Crystal & Symmetry & Theory & Result \\
\hline
RaCo(SO4)2 & P-1 & r2SCAN+U & spacing between the uppermost valence band and the next one of like spin 0.14 eV \\
K$_{2}$MnP$_{2}$S$_{6}$ & P2$_{1}$/c, monoclinic & r2SCAN+rVV10 & spacing between the uppermost valence band and the next one of like spin 0.00 eV \\
MgNb2V2O8 & C2 & r2SCAN+U & spacing between the uppermost valence band and the next one of like spin 0.00 eV \\
Y2Cu2O5 & Pna21 & r²SCAN & spacing between the uppermost valence band and the next one of like spin 0.00 eV \\
KCr(SeO$_{4}$)$_{2}$ & C2/m, monoclinic & r²SCAN & spacing between the uppermost valence band and the next one of like spin 0.09 eV \\
Ra$_{3}$MnTa$_{2}$O$_{9}$ & P$\bar{3}$m1, trigonal & r2SCAN+U & spacing between the uppermost valence band and the next one of like spin 0.00 eV \\
Cm2CF2 & P-3m1 & r²SCAN & spacing between the uppermost valence band and the next one of like spin 0.02 eV \\
ordered Cs$_{0.5}$K$_{0.5}$CoCl$_{4}$ & P$\bar{1}$, triclinic & r2SCAN+U+rVV10 & spacing between the uppermost valence band and the next one of like spin 0.01 eV \\
ferberite (FeWO$_{4}$) & P2/c, monoclinic & r2SCAN+U & spacing between the uppermost valence band and the next one of like spin 0.16 eV \\
C$_{10}$H$_{6}$Cl$_{6}$CoN$_{2}$ & P$\bar{4}$b2, tetragonal & r2SCAN+rVV10 & spacing between the uppermost valence band and the next one of like spin 0.00 eV \\
Li$_{2}$CuHgF$_{8}$ & C2/m, monoclinic & r²SCAN & spacing between the uppermost valence band and the next one of like spin 0.35 eV \\
MnAt$_{2}$O$_{6}$ & P2$_{1}$, monoclinic & r2SCAN+U & spacing between the uppermost valence band and the next one of like spin 0.16 eV \\
Na$_{2}$Cr$_{2}$SiS$_{6}$ & C2/m, monoclinic & r²SCAN & spacing between the uppermost valence band and the next one of like spin 0.00 eV \\
FeAl$_{2}$Se$_{3}$S & P1, triclinic & r²SCAN & spacing between the uppermost valence band and the next one of like spin 0.86 eV \\
RbSrPuBr$_{6}$ & P$\bar{3}$1c, trigonal & r2SCAN+rVV10 & spacing between the uppermost valence band and the next one of like spin 0.00 eV; energy offset to the valence-band maximum of the other spin channel 1.85 eV \\
K$_{2}$Ac$_{2}$PaTe$_{6}$ & C2/m, monoclinic & r2SCAN+rVV10 & spacing between the uppermost valence band and the next one of like spin 1.08 eV; energy offset to the valence-band maximum of the other spin channel 1.09 eV \\
Ca$_{2}$FeVO$_{6}$ & P2$_{1}$/c, monoclinic & r2SCAN+U & spacing between the uppermost valence band and the next one of like spin 0.00 eV \\
FeTiO3 & Cmcm & r2SCAN+U & spacing between the uppermost valence band and the next one of like spin 0.00 eV \\
Sm$_{3}$IrO$_{7}$ & Pm, monoclinic & r²SCAN & spacing between the uppermost valence band and the next one of like spin 0.35 eV \\
TiI2Cl & Amm2 & r2SCAN+U+rVV10 & spacing between the uppermost valence band and the next one of like spin 0.00 eV \\
Tl$_{2}$WI$_{2}$Cl$_{4}$ & C2/m, monoclinic & r2SCAN+U+rVV10 & spacing between the uppermost valence band and the next one of like spin 0.03 eV \\
AcFeO$_{3}$ & Pm$\bar{3}$m, cubic & r2SCAN+U & spacing between the uppermost valence band and the next one of like spin 0.00 eV \\
triclinic AlMnSr$_2$S$_5$ & No. 1 & r²SCAN & spacing between the uppermost valence band and the next one of like spin 0.00 eV \\
Ca$_{3}$MnI$_{8}$ & R$\bar{3}$m, rhombohedral & r2SCAN+U+rVV10 & spacing between the uppermost valence band and the next one of like spin 0.08 eV \\
CsFeF$_{3}$ & C2/c, monoclinic & r2SCAN+U & spacing between the uppermost valence band and the next one of like spin 0.00 eV; energy offset to the valence-band maximum of the other spin channel 0.19 eV \\
Ba$_{2}$Tb$_{2}$Cu$_{2}$Ti$_{2}$O$_{11}$ & P4/mmm, tetragonal & r²SCAN & spacing between the uppermost valence band and the next one of like spin 0.00 eV \\
Tl$_{2}$U$_{3}$TaO$_{12}$ & P$\bar{1}$, triclinic & r2SCAN+U & spacing between the uppermost valence band and the next one of like spin 0.88 eV; energy offset to the valence-band maximum of the other spin channel 0.87 eV \\
NiCrO3 & P-1 & r2SCAN+U & spacing between the uppermost valence band and the next one of like spin 0.19 eV \\
Ba$_{2}$MnTe$_{2}$F$_{2}$ & P$\bar{4}$m2, tetragonal & r2SCAN+rVV10 & spacing between the uppermost valence band and the next one of like spin 0.27 eV \\
Cu$_{2}$ZrF$_{8}$ & I222, orthorhombic & r²SCAN & spacing between the uppermost valence band and the next one of like spin 0.00 eV \\
SrCo(PO$_{4}$)$_{2}$ & P$\bar{1}$, triclinic & r2SCAN+U & spacing between the uppermost valence band and the next one of like spin 0.14 eV \\
ErCu3Fe4O12 & Im-3 & r2SCAN+U & spacing between the uppermost valence band and the next one of like spin 0.00 eV \\